Computed values

compound; space group; functional; remark; Sc2TiZnN–In2TiZnN mixing energy (P4/mmm endmembers as reference) [meV per atom]
ZnTiInScN; Pmmm, #47; LDA; doubtful: it includes the strain energy of another functional's geometry; -62.48